First-principles data

Calculations on Pd/1H-MoS2 monolayer with one upper-face S monovacancy (one Pd atom, no substrate) with RPBE on r²SCAN+rVV10 geometries (remark: not checked against measurements) yield an E_a for penetration of the sheet from above, from the landing site of 6.22 eV and an out-of-plane diffusion barrier across the sheet from the bottom side, from the landing site of 4.52 eV.
Calculations on a single W adatom on suspended single-layer 1H-MoS2 in which one vertical S pair is replaced by O with RPBE on r²SCAN+rVV10 geometries (remark: not checked against measurements) yield a cross-layer diffusion barrier starting at the landing site of 3.54 eV.
With rev-vdW-DF2 on r²SCAN+rVV10 geometries, we obtain for Li adatom on free-standing 1L 1H-WSe2 with one top-face Se atom exchanged for O (remark: not checked against measurements) an E_a for penetration of the sheet from above, from the landing site of 4.06 eV and an out-of-plane diffusion barrier across the sheet from the bottom side, from the landing site of 3.54 eV.
With HSE06+rVV10 on r²SCAN+rVV10 geometries, we obtain for one tin atom on an unsupported hexagonal BN monolayer with a 21.8° tilt boundary of five- and seven-membered rings, with N-N bonds (remark: not checked against measurements) an E_a for penetration of the sheet from above, from the landing site of 4.06 eV and an out-of-plane diffusion barrier across the sheet from the bottom side, from the landing site of 4.06 eV.
With rev-vdW-DF2, we obtain for one silver atom on an unsupported, defect-free monolayer of 1H-TaS2 (remark: not checked against measurements) a cross-layer diffusion barrier starting at the landing site of 4.22 eV.
With HSE06+rVV10 on r²SCAN+rVV10 geometries, we obtain for one Cr atom on suspended single-layer 1H-WS2 with two adjacent S2 double vacancies, each an empty column (remark: not checked against measurements; a lower path may be missing; assumes that the spin changes freely) a cross-layer diffusion barrier starting at the landing site of 3.24 eV.
Calculations on one Zr atom on free-standing pristine hexagonal bilayer SiO2 with rev-vdW-DF2 on r²SCAN+rVV10 geometries (remark: not checked against measurements; a trap on the path costs more to leave; assumes that the spin changes freely) yield a cross-layer diffusion barrier starting at the landing site of 1.19 eV.
Calculations on a single Ga atom on free-standing graphene with a three-atom vacancy with HSE06+rVV10 on r²SCAN+rVV10 geometries (remark: not checked against measurements; the path didn't fully converge; a trap on the path costs more to leave; leaving the opening costs more) yield a cross-layer diffusion barrier starting at the landing site of 0.22 eV.
With HSE06+rVV10 on r²SCAN+rVV10 geometries, we obtain for single Fe atom on freestanding pristine monolayer 1T-HfS2 (remark: not checked against measurements; may not be converged) a cross-layer diffusion barrier starting at the landing site of 3.12 eV.
With RPBE on r²SCAN+rVV10 geometries, we obtain for single Ru atom on a pristine graphene monolayer without a substrate (remark: not checked against measurements) a cross-layer diffusion barrier starting at the landing site of 7.24 eV.
With r²SCAN+rVV10, we obtain for GaSe monolayer, free-standing, with one top-side Se point vacancy and one In atom (remark: not checked against measurements) an E_a for penetration of the sheet from above, from the landing site of 1.80 eV and an out-of-plane diffusion barrier across the sheet from the bottom side, from the landing site of 1.55 eV.
Calculations on isolated In atom on free-standing monolayer h-BN with a tetravacancy (one N and its 3 neighbours removed) whose 6 rim sites are occupied by O with r²SCAN+rVV10 (remark: not checked against measurements) yield a cross-layer diffusion barrier starting at the landing site of 0.85 eV.
Calculations on one Sc atom on free-standing monolayer 1H-WS2 with two neighbouring empty S columns with RPBE on r²SCAN+rVV10 geometries (remark: not checked against measurements) yield a cross-layer diffusion barrier starting at the landing site of 3.45 eV.
Calculations on one Rh atom on free-standing monolayer 1H-MoS2 with two S vacancies, one in each face and as close as they can be, at 4% biaxial tension with HSE06+rVV10 on r²SCAN+rVV10 geometries (remark: not checked against measurements; may not be converged; leaving the opening costs more) yield a cross-layer diffusion barrier starting at the landing site of 0.22 eV and a barrier to cross the sheet from its most stable binding site of 0.54 eV.
Calculations on a single Ag adatom on suspended single-layer 1H-MoS2 containing one S vacancy in its upper face, at 6% biaxial tension with HSE06+rVV10 on r²SCAN+rVV10 geometries (remark: not checked against measurements; from below, a trap on the path costs more to leave) yield an E_a for penetration of the sheet from above, from the landing site of 1.69 eV and an out-of-plane diffusion barrier across the sheet from the bottom side, from the landing site of 0.78 eV.
Calculations on one gold atom on an unsupported, defect-free monolayer of GaSe with RPBE on r²SCAN+rVV10 geometries (remark: not checked against measurements; may not be converged; a trap on the path costs more to leave) yield a cross-layer diffusion barrier starting at the landing site of 1.10 eV.